Relaxed structures from a DFT study of NH3 adsorbed on Ru(10-15) precovered with 1.8 acac per nm²

They can include metastable forms and reference structures, such as a clean host or a free molecule. Learned potentials proposed many of the starting structures, and made any amorphous part.

A slab (C15H24NO6Ru100), relaxed in rev-vdW-DF2 with the first 50 atoms held:
146
Lattice="14.2115 0 0 -6.4626 11.9131 0 0 0 25" pbc="T T F"
Ru 7.378 0.919 6
Ru 6.086 3.301 6
Ru 4.793 5.684 6
Ru 3.501 8.067 6
Ru 2.208 10.449 6
Ru 0.273 0.148 6.134
Ru -1.02 2.53 6.134
Ru -2.312 4.913 6.134
Ru -3.605 7.296 6.134
Ru -4.897 9.678 6.134
Ru 4.793 1.058 6.803
Ru 3.501 3.441 6.803
Ru 2.208 5.824 6.803
Ru 0.916 8.206 6.803
Ru -0.377 10.589 6.803
Ru 11.899 0.287 6.937
Ru 10.607 2.67 6.937
Ru 9.314 5.053 6.937
Ru 8.022 7.435 6.937
Ru 6.729 9.818 6.937
Ru 2.208 1.198 7.607
Ru 0.916 3.581 7.607
Ru -0.377 5.963 7.607
Ru -1.669 8.346 7.607
Ru -2.962 10.729 7.607
Ru 9.314 0.427 7.741
Ru 8.022 2.81 7.741
Ru 6.729 5.192 7.741
Ru 5.437 7.575 7.741
Ru 4.144 9.957 7.741
Ru -0.377 1.338 8.411
Ru -1.669 3.72 8.411
Ru -2.962 6.103 8.411
Ru -4.254 8.485 8.411
Ru -5.547 10.868 8.411
Ru 6.729 0.567 8.544
Ru 5.437 2.949 8.544
Ru 4.144 5.332 8.544
Ru 2.852 7.714 8.544
Ru 1.559 10.097 8.544
Ru 11.25 1.477 9.214
Ru 9.957 3.86 9.214
Ru 8.665 6.242 9.214
Ru 7.372 8.625 9.214
Ru 6.08 11.008 9.214
Ru 4.144 0.706 9.348
Ru 2.852 3.089 9.348
Ru 1.559 5.471 9.348
Ru 0.267 7.854 9.348
Ru -1.026 10.237 9.348
Ru 8.671 1.615 10.011
Ru 7.378 4 10.021
Ru 6.089 6.383 10.016
Ru 4.794 8.764 10.019
Ru 3.512 11.158 10.026
Ru 1.574 0.853 10.123
Ru 0.279 3.239 10.125
Ru -1.011 5.621 10.129
Ru -2.304 8.001 10.124
Ru -3.606 10.378 10.109
Ru 6.075 1.757 10.787
Ru 4.787 4.14 10.785
Ru 3.496 6.523 10.79
Ru 2.201 8.905 10.777
Ru 0.911 11.278 10.777
Ru 11.883 3.362 10.95
Ru 10.595 5.752 10.947
Ru 8.014 10.503 10.949
Ru 13.172 0.975 10.961
Ru 9.295 8.134 10.954
Ru -0.391 9.037 11.636
Ru -1.714 11.421 11.615
Ru 10.596 1.11 11.74
Ru 3.503 1.89 11.656
Ru 9.276 3.485 11.728
Ru 2.196 4.267 11.654
Ru 8 5.875 11.719
Ru 0.902 6.667 11.664
Ru 6.711 8.261 11.71
Ru 5.412 10.634 11.722
Ru 0.898 1.974 12.315
Ru -1.72 6.834 12.321
Ru -2.992 9.174 12.315
Ru -4.282 11.556 12.323
Ru -0.406 4.375 12.361
Ru 7.949 1.225 12.472
Ru 6.642 3.601 12.488
Ru 5.378 5.991 12.48
Ru 4.063 8.388 12.486
Ru 2.826 10.781 12.459
Ru 11.268 4.623 13.147
Ru 9.996 6.986 13.121
Ru 8.731 9.359 13.142
Ru 7.437 11.713 13.112
Ru 12.618 2.236 13.155
Ru 2.917 6.205 13.224
Ru 5.527 1.416 13.316
Ru 4.162 3.839 13.292
Ru 1.6 8.555 13.329
Ru 0.285 10.94 13.277
O -0.6 3.772 14.443
H -0.301 6.388 14.826
O 8.923 7.876 14.789
O 7.585 10.354 14.77
O 11.581 1.804 14.898
C -1.579 4.639 14.878
H 4.848 10.526 14.942
H 8.922 2.031 15.032
H -3.798 11.599 15.021
H 2.31 3.141 15.118
H 7.865 5.454 15.074
N 3.326 3.236 15.229
O 1.211 9.033 15.202
H -1.252 9.363 15.152
C -0.781 10.351 15.177
O 5.044 0.784 15.253
C 10.882 2.816 15.308
C 11.349 4.158 15.335
C 0.688 10.303 15.259
C -1.687 11.423 15.375
H 3.728 2.321 15.492
C -1.026 5.9 15.497
C 7.92 7.525 15.548
C 6.718 9.734 15.519
H -1.828 6.615 15.731
C -3.108 11.116 15.742
C 9.524 2.481 15.844
H -3.326 10.041 15.767
H 2.493 11.327 15.823
H 10.739 4.873 15.891
C 6.898 8.404 15.93
C 5.477 10.487 15.857
H 3.504 3.91 15.978
C 7.897 6.093 15.977
H 5.706 11.533 16.111
H 7.452 0.322 16.171
H 8.994 3.358 16.235
C 1.451 11.239 16.161
H -0.497 5.643 16.433
H 8.827 5.853 16.518
H 9.624 1.72 16.633
H 7.035 5.864 16.615
H 6.118 7.988 16.566
H 4.9 10.005 16.656
H -3.32 11.553 16.733
H 1.448 10.832 17.189

A slab (C15H24NO6Ru100), relaxed in rev-vdW-DF2 with the first 50 atoms held:
146
Lattice="14.2115 0 0 -6.4626 11.9131 0 0 0 25" pbc="T T F"
Ru 7.378 0.919 6
Ru 6.086 3.301 6
Ru 4.793 5.684 6
Ru 3.501 8.067 6
Ru 2.208 10.449 6
Ru 0.273 0.148 6.134
Ru -1.02 2.53 6.134
Ru -2.312 4.913 6.134
Ru -3.605 7.296 6.134
Ru -4.897 9.678 6.134
Ru 4.793 1.058 6.803
Ru 3.501 3.441 6.803
Ru 2.208 5.824 6.803
Ru 0.916 8.206 6.803
Ru -0.377 10.589 6.803
Ru 11.899 0.287 6.937
Ru 10.607 2.67 6.937
Ru 9.314 5.053 6.937
Ru 8.022 7.435 6.937
Ru 6.729 9.818 6.937
Ru 2.208 1.198 7.607
Ru 0.916 3.581 7.607
Ru -0.377 5.963 7.607
Ru -1.669 8.346 7.607
Ru -2.962 10.729 7.607
Ru 9.314 0.427 7.741
Ru 8.022 2.81 7.741
Ru 6.729 5.192 7.741
Ru 5.437 7.575 7.741
Ru 4.144 9.957 7.741
Ru -0.377 1.338 8.411
Ru -1.669 3.72 8.411
Ru -2.962 6.103 8.411
Ru -4.254 8.485 8.411
Ru -5.547 10.868 8.411
Ru 6.729 0.567 8.544
Ru 5.437 2.949 8.544
Ru 4.144 5.332 8.544
Ru 2.852 7.714 8.544
Ru 1.559 10.097 8.544
Ru 11.25 1.477 9.214
Ru 9.957 3.86 9.214
Ru 8.665 6.242 9.214
Ru 7.372 8.625 9.214
Ru 6.08 11.008 9.214
Ru 4.144 0.706 9.348
Ru 2.852 3.089 9.348
Ru 1.559 5.471 9.348
Ru 0.267 7.854 9.348
Ru -1.026 10.237 9.348
Ru 8.669 1.623 10.009
Ru 7.39 4.011 10.027
Ru 6.083 6.382 10.014
Ru 4.79 8.774 10.012
Ru 3.501 11.153 10.022
Ru 1.573 0.851 10.127
Ru 0.287 3.235 10.126
Ru -1.008 5.616 10.125
Ru -2.306 7.996 10.128
Ru -3.608 10.374 10.122
Ru 6.083 1.775 10.764
Ru 4.785 4.139 10.774
Ru 3.497 6.526 10.784
Ru 2.208 8.913 10.775
Ru 0.914 11.284 10.784
Ru 13.189 0.975 10.948
Ru 11.883 3.37 10.943
Ru 9.305 8.119 10.925
Ru 8.002 10.518 10.927
Ru 10.586 5.744 10.979
Ru 3.485 1.885 11.649
Ru -0.395 9.056 11.65
Ru -1.707 11.405 11.598
Ru 10.568 1.105 11.731
Ru 9.289 3.505 11.747
Ru 2.204 4.272 11.661
Ru 8.007 5.894 11.72
Ru 0.895 6.662 11.65
Ru 6.686 8.259 11.709
Ru 5.419 10.663 11.717
Ru 0.921 2.007 12.317
Ru -1.696 6.823 12.321
Ru -2.997 9.166 12.323
Ru -4.288 11.554 12.316
Ru -0.43 4.424 12.357
Ru 7.96 1.242 12.463
Ru 6.697 3.644 12.456
Ru 5.367 5.984 12.483
Ru 4.091 8.386 12.471
Ru 2.8 10.769 12.472
Ru 12.603 2.16 13.126
Ru 8.624 9.308 13.106
Ru 11.344 4.562 13.16
Ru 2.908 6.217 13.22
Ru 9.999 7.022 13.161
Ru 7.457 11.715 13.159
Ru 5.454 1.429 13.265
Ru 4.162 3.812 13.323
Ru 1.579 8.553 13.279
Ru 0.265 10.985 13.293
O -1.055 4.582 14.438
H 6.767 6.996 14.743
H 1.345 3.524 14.792
O 10.418 3.786 14.833
H 9.244 1.411 14.932
C -0.808 3.308 14.885
H 5.806 8.732 14.851
H -2.833 10.499 15.007
C 8.741 7.879 15.147
C 7.469 10.145 15.121
H 5.352 10.431 15.089
C 10.956 2.665 15.216
O 4.416 3.319 15.223
O 9.956 7.329 15.162
H -1.397 9.466 15.206
O 7.61 11.473 15.18
H 3.695 0.894 15.297
C 4.789 0.962 15.299
C 5.325 2.303 15.3
C 12.354 2.431 15.321
C 8.661 9.327 15.251
C -0.997 11.6 15.308
H 8.002 5.901 15.399
N 1.678 8.799 15.444
C 6.065 9.651 15.391
O 0.313 11.41 15.374
C 0.573 3.116 15.462
H 7.129 3.488 15.466
C 7.607 6.924 15.451
C -1.879 10.394 15.544
H -4.641 9.843 15.567
C 10.007 1.612 15.706
H 0.778 2.054 15.653
H 1.229 9.697 15.7
H 12.671 1.518 15.83
H 2.65 8.803 15.766
H 1.192 8.033 15.921
H 10.523 0.674 15.95
H 7.277 1.793 16.032
C 6.615 2.664 15.984
H 0.637 3.665 16.419
H 7.218 7.109 16.467
H 5.957 9.464 16.476
H 9.483 1.988 16.598
H -2.093 10.307 16.625
H 6.381 2.997 17.012

A slab (C15H24NO6Ru100), relaxed in rev-vdW-DF2 with the first 50 atoms held:
146
Lattice="14.2115 0 0 -6.4626 11.9131 0 0 0 25" pbc="T T F"
Ru 7.378 0.919 6
Ru 6.086 3.301 6
Ru 4.793 5.684 6
Ru 3.501 8.067 6
Ru 2.208 10.449 6
Ru 0.273 0.148 6.134
Ru -1.02 2.53 6.134
Ru -2.312 4.913 6.134
Ru -3.605 7.296 6.134
Ru -4.897 9.678 6.134
Ru 4.793 1.058 6.803
Ru 3.501 3.441 6.803
Ru 2.208 5.824 6.803
Ru 0.916 8.206 6.803
Ru -0.377 10.589 6.803
Ru 11.899 0.287 6.937
Ru 10.607 2.67 6.937
Ru 9.314 5.053 6.937
Ru 8.022 7.435 6.937
Ru 6.729 9.818 6.937
Ru 2.208 1.198 7.607
Ru 0.916 3.581 7.607
Ru -0.377 5.963 7.607
Ru -1.669 8.346 7.607
Ru -2.962 10.729 7.607
Ru 9.314 0.427 7.741
Ru 8.022 2.81 7.741
Ru 6.729 5.192 7.741
Ru 5.437 7.575 7.741
Ru 4.144 9.957 7.741
Ru -0.377 1.338 8.411
Ru -1.669 3.72 8.411
Ru -2.962 6.103 8.411
Ru -4.254 8.485 8.411
Ru -5.547 10.868 8.411
Ru 6.729 0.567 8.544
Ru 5.437 2.949 8.544
Ru 4.144 5.332 8.544
Ru 2.852 7.714 8.544
Ru 1.559 10.097 8.544
Ru 11.25 1.477 9.214
Ru 9.957 3.86 9.214
Ru 8.665 6.242 9.214
Ru 7.372 8.625 9.214
Ru 6.08 11.008 9.214
Ru 4.144 0.706 9.348
Ru 2.852 3.089 9.348
Ru 1.559 5.471 9.348
Ru 0.267 7.854 9.348
Ru -1.026 10.237 9.348
Ru 8.672 1.622 10.02
Ru 7.387 4.007 10.025
Ru 6.083 6.387 10.02
Ru 4.798 8.775 10.019
Ru 3.497 11.146 10.011
Ru 1.572 0.858 10.127
Ru 0.281 3.239 10.131
Ru -1.011 5.617 10.124
Ru -2.303 8.001 10.114
Ru -3.606 10.376 10.116
Ru 6.068 1.762 10.777
Ru 4.783 4.138 10.78
Ru 3.495 6.524 10.788
Ru 2.208 8.908 10.783
Ru 0.909 11.282 10.785
Ru 13.177 0.976 10.949
Ru 11.889 3.365 10.947
Ru 9.303 8.124 10.948
Ru 10.587 5.754 10.952
Ru 8.003 10.505 10.957
Ru 3.487 1.896 11.629
Ru -1.697 11.395 11.606
Ru 10.566 1.102 11.727
Ru 9.288 3.496 11.729
Ru 2.204 4.265 11.665
Ru 7.992 5.876 11.723
Ru 0.89 6.659 11.662
Ru 6.713 8.261 11.711
Ru -0.383 9.053 11.667
Ru 5.424 10.645 11.734
Ru -0.431 4.45 12.326
Ru -1.692 6.798 12.32
Ru -2.982 9.159 12.322
Ru -4.272 11.504 12.308
Ru 0.885 1.991 12.361
Ru 7.942 1.233 12.47
Ru 6.7 3.638 12.461
Ru 5.369 5.983 12.485
Ru 4.078 8.391 12.477
Ru 2.765 10.759 12.486
Ru 11.297 4.607 13.115
Ru 10.032 6.972 13.148
Ru 8.724 9.328 13.107
Ru 12.556 2.234 13.15
Ru 2.913 6.209 13.224
Ru 7.449 11.752 13.15
Ru 5.432 1.424 13.269
Ru 4.168 3.83 13.33
Ru 1.613 8.553 13.293
Ru 0.321 11.012 13.313
O 0.672 1.347 14.436
O 10.335 5.566 14.815
O 8.885 7.978 14.762
C -0.316 2.201 14.881
H 0.974 3.935 14.878
O 6.411 11.272 14.882
H 6.135 7.949 15.019
H -2.654 9.584 15.002
H 3.737 11.501 15.077
C 4.391 0.883 15.204
H 3.306 1.034 15.197
O 4.392 3.268 15.205
H 0.015 7.492 15.154
C 12.173 0.35 15.325
C 12.612 1.702 15.332
C 5.164 2.132 15.251
N 0.694 8.253 15.263
O -0.444 10.988 15.261
C -1.663 11.452 15.379
H 9.571 3.134 15.543
C 0.241 3.442 15.538
H 0.191 9.112 15.54
C 8.083 7.356 15.578
H 6.986 3.136 15.731
C 9.45 5.251 15.718
C -2.696 10.421 15.727
H -3.716 10.825 15.74
H -0.56 4.155 15.78
H 12.002 2.404 15.902
C 6.801 8.041 15.903
C 4.372 11.895 15.895
H 7.03 1.372 16.044
H 1.359 7.99 15.995
C 6.407 2.275 16.092
C 8.385 6.081 16.087
H 6.957 9.121 16.051
C 9.628 3.901 16.337
H 10.323 0.83 16.367
H 0.766 3.154 16.467
H 4.499 11.078 16.622
H -2.457 10.002 16.72
H 10.633 3.838 16.786
H 7.686 5.675 16.818
H 6.297 7.593 16.768
H 6.119 2.461 17.144
H 8.877 3.691 17.107

A slab (C15H24NO6Ru100), relaxed in rev-vdW-DF2 with the first 50 atoms held:
146
Lattice="14.2115 0 0 -6.4626 11.9131 0 0 0 25" pbc="T T F"
Ru 7.378 0.919 6
Ru 6.086 3.301 6
Ru 4.793 5.684 6
Ru 3.501 8.067 6
Ru 2.208 10.449 6
Ru 0.273 0.148 6.134
Ru -1.02 2.53 6.134
Ru -2.312 4.913 6.134
Ru -3.605 7.296 6.134
Ru -4.897 9.678 6.134
Ru 4.793 1.058 6.803
Ru 3.501 3.441 6.803
Ru 2.208 5.824 6.803
Ru 0.916 8.206 6.803
Ru -0.377 10.589 6.803
Ru 11.899 0.287 6.937
Ru 10.607 2.67 6.937
Ru 9.314 5.053 6.937
Ru 8.022 7.435 6.937
Ru 6.729 9.818 6.937
Ru 2.208 1.198 7.607
Ru 0.916 3.581 7.607
Ru -0.377 5.963 7.607
Ru -1.669 8.346 7.607
Ru -2.962 10.729 7.607
Ru 9.314 0.427 7.741
Ru 8.022 2.81 7.741
Ru 6.729 5.192 7.741
Ru 5.437 7.575 7.741
Ru 4.144 9.957 7.741
Ru -0.377 1.338 8.411
Ru -1.669 3.72 8.411
Ru -2.962 6.103 8.411
Ru -4.254 8.485 8.411
Ru -5.547 10.868 8.411
Ru 6.729 0.567 8.544
Ru 5.437 2.949 8.544
Ru 4.144 5.332 8.544
Ru 2.852 7.714 8.544
Ru 1.559 10.097 8.544
Ru 11.25 1.477 9.214
Ru 9.957 3.86 9.214
Ru 8.665 6.242 9.214
Ru 7.372 8.625 9.214
Ru 6.08 11.008 9.214
Ru 4.144 0.706 9.348
Ru 2.852 3.089 9.348
Ru 1.559 5.471 9.348
Ru 0.267 7.854 9.348
Ru -1.026 10.237 9.348
Ru 8.675 1.619 10.014
Ru 7.382 4 10.018
Ru 6.083 6.38 10.025
Ru 4.805 8.776 10.025
Ru 3.499 11.145 10.014
Ru 1.573 0.854 10.126
Ru 0.282 3.24 10.129
Ru -1.012 5.617 10.124
Ru -2.312 7.997 10.109
Ru -3.597 10.385 10.124
Ru 6.08 1.758 10.79
Ru 4.798 4.144 10.774
Ru 3.501 6.521 10.762
Ru 2.198 8.899 10.785
Ru 0.906 11.284 10.788
Ru 13.177 0.98 10.948
Ru 11.889 3.37 10.946
Ru 9.306 8.122 10.948
Ru 10.588 5.752 10.952
Ru 8.003 10.507 10.964
Ru 0.894 6.656 11.638
Ru -0.415 9.039 11.615
Ru 10.567 1.103 11.727
Ru 3.486 1.895 11.653
Ru 9.291 3.493 11.721
Ru 2.209 4.281 11.651
Ru 8 5.876 11.713
Ru 6.705 8.25 11.725
Ru 5.42 10.641 11.744
Ru -1.667 11.412 11.667
Ru -0.429 4.45 12.323
Ru -1.699 6.792 12.315
Ru -2.985 9.172 12.322
Ru -4.271 11.507 12.325
Ru 0.892 1.998 12.36
Ru 7.96 1.219 12.482
Ru 6.672 3.624 12.479
Ru 5.354 5.998 12.483
Ru 4.119 8.393 12.455
Ru 2.785 10.756 12.475
Ru 12.56 2.241 13.145
Ru 11.291 4.607 13.12
Ru 10.021 6.973 13.139
Ru 8.73 9.328 13.111
Ru 5.494 1.439 13.225
Ru 7.445 11.77 13.155
Ru 4.186 3.779 13.284
Ru 2.853 6.192 13.273
Ru 1.589 8.539 13.29
Ru 0.328 10.985 13.341
O 0.685 1.399 14.438
H 0.972 4.018 14.816
O 10.231 5.497 14.794
O 8.888 7.972 14.771
C -0.295 2.263 14.874
O 6.399 11.342 14.893
H 6.143 8.088 14.964
H -2.3 9.425 14.963
H 3.741 11.574 15.021
H 9.178 3.077 15.126
O 2.629 6.588 15.214
H 0.146 6.958 15.219
C 0.65 7.93 15.244
C 12.164 0.442 15.302
C 12.635 1.782 15.335
C 2.108 7.864 15.278
C -0.217 9.047 15.35
O 0.134 10.309 15.278
C 0.259 3.524 15.496
N 4.057 3.958 15.461
C 8.035 7.357 15.539
H -1.963 7.754 15.531
C 9.247 5.153 15.577
C -1.672 8.808 15.632
H -0.543 4.235 15.739
H 3.658 4.872 15.727
H 3.934 8.921 15.719
C 10.804 0.113 15.834
H 3.451 3.216 15.828
H 12.026 2.498 15.89
H 4.981 3.855 15.888
C 6.787 8.101 15.87
C 9.234 3.725 16.021
C 8.231 6.035 15.969
C 2.916 8.816 16.12
H 6.998 9.161 16.076
H 10.273 0.991 16.219
H 2.439 9.803 16.155
H 0.79 3.261 16.431
H 10.176 3.489 16.541
H 7.471 5.63 16.637
H 4.437 11.269 16.627
H 8.391 3.5 16.685
H 6.234 7.644 16.701
H -1.88 9.144 16.663
H 2.985 8.416 17.15

A slab (C15H24NO6Ru100), relaxed in rev-vdW-DF2 with the first 50 atoms held:
146
Lattice="14.2115 0 0 -6.4626 11.9131 0 0 0 25" pbc="T T F"
Ru 7.378 0.919 6
Ru 6.086 3.301 6
Ru 4.793 5.684 6
Ru 3.501 8.067 6
Ru 2.208 10.449 6
Ru 0.273 0.148 6.134
Ru -1.02 2.53 6.134
Ru -2.312 4.913 6.134
Ru -3.605 7.296 6.134
Ru -4.897 9.678 6.134
Ru 4.793 1.058 6.803
Ru 3.501 3.441 6.803
Ru 2.208 5.824 6.803
Ru 0.916 8.206 6.803
Ru -0.377 10.589 6.803
Ru 11.899 0.287 6.937
Ru 10.607 2.67 6.937
Ru 9.314 5.053 6.937
Ru 8.022 7.435 6.937
Ru 6.729 9.818 6.937
Ru 2.208 1.198 7.607
Ru 0.916 3.581 7.607
Ru -0.377 5.963 7.607
Ru -1.669 8.346 7.607
Ru -2.962 10.729 7.607
Ru 9.314 0.427 7.741
Ru 8.022 2.81 7.741
Ru 6.729 5.192 7.741
Ru 5.437 7.575 7.741
Ru 4.144 9.957 7.741
Ru -0.377 1.338 8.411
Ru -1.669 3.72 8.411
Ru -2.962 6.103 8.411
Ru -4.254 8.485 8.411
Ru -5.547 10.868 8.411
Ru 6.729 0.567 8.544
Ru 5.437 2.949 8.544
Ru 4.144 5.332 8.544
Ru 2.852 7.714 8.544
Ru 1.559 10.097 8.544
Ru 11.25 1.477 9.214
Ru 9.957 3.86 9.214
Ru 8.665 6.242 9.214
Ru 7.372 8.625 9.214
Ru 6.08 11.008 9.214
Ru 4.144 0.706 9.348
Ru 2.852 3.089 9.348
Ru 1.559 5.471 9.348
Ru 0.267 7.854 9.348
Ru -1.026 10.237 9.348
Ru 8.672 1.62 10.02
Ru 7.375 4.001 10.01
Ru 6.092 6.385 10.023
Ru 4.794 8.76 10.015
Ru 3.504 11.157 10.018
Ru 1.571 0.851 10.127
Ru 0.281 3.235 10.129
Ru -1.005 5.619 10.131
Ru -2.299 7.997 10.125
Ru -3.608 10.379 10.122
Ru 6.075 1.764 10.779
Ru 4.8 4.147 10.776
Ru 3.496 6.523 10.789
Ru 2.2 8.909 10.776
Ru 0.907 11.274 10.778
Ru 13.172 0.987 10.93
Ru 11.893 3.36 10.949
Ru 10.588 5.751 10.948
Ru 8.015 10.499 10.921
Ru 9.289 8.123 10.972
Ru -0.392 9.041 11.633
Ru -1.718 11.431 11.609
Ru 10.592 1.12 11.722
Ru 3.501 1.889 11.66
Ru 9.268 3.486 11.732
Ru 2.19 4.265 11.655
Ru 8.006 5.891 11.735
Ru 0.903 6.669 11.664
Ru 6.717 8.267 11.714
Ru 5.395 10.634 11.714
Ru 0.897 2.032 12.322
Ru -0.374 4.398 12.318
Ru -3.008 9.203 12.309
Ru -4.295 11.555 12.324
Ru -1.724 6.809 12.358
Ru 7.949 1.222 12.467
Ru 6.655 3.6 12.482
Ru 5.379 5.997 12.476
Ru 4.058 8.393 12.485
Ru 2.824 10.779 12.458
Ru 11.309 4.547 13.13
Ru 7.342 11.69 13.101
Ru 12.629 2.196 13.152
Ru 2.913 6.201 13.224
Ru 10.05 6.961 13.158
Ru 8.707 9.409 13.155
Ru 5.517 1.418 13.305
Ru 4.146 3.82 13.288
Ru 1.6 8.56 13.33
Ru 0.28 10.934 13.276
O -2.395 6.961 14.443
O 9.063 6.27 14.839
H 5.277 9.694 14.76
H 4.486 11.49 14.844
C -2.189 5.669 14.883
H -0.041 5.863 14.859
H -3.654 11.741 14.885
C 12.748 0.784 15.143
H 7.837 3.905 15.058
O 8.503 9.657 15.141
C 7.352 10.337 15.126
O 12.999 2.093 15.171
O 1.24 9.044 15.204
H -1.239 9.411 15.196
C -0.737 10.384 15.212
C 7.413 11.782 15.24
O 5.214 0.85 15.291
H 10.672 1.264 15.303
C 10.927 4.828 15.316
C 9.543 5.159 15.292
H 6.415 8.434 15.278
C 0.726 10.317 15.269
C 6.134 9.487 15.417
C -1.593 11.498 15.381
H 0.626 0.312 15.516
C 11.324 0.396 15.47
N 4.139 3.61 15.465
C -0.834 5.467 15.514
H 4.389 2.638 15.709
H -0.65 4.404 15.72
H -3.312 10.204 15.736
C -3.039 11.262 15.676
H 3.215 3.827 15.851
H 11.213 3.922 15.854
H 4.817 4.245 15.894
C 8.532 4.21 15.865
H 2.565 11.247 15.851
H 7.584 0.367 16.084
C 1.512 11.256 16.148
H 8.991 3.313 16.299
H 11.255 0.09 16.53
H -0.795 6.033 16.463
H 5.812 9.639 16.462
H 7.939 4.737 16.629
H -3.296 11.761 16.627
H 1.444 10.912 17.197
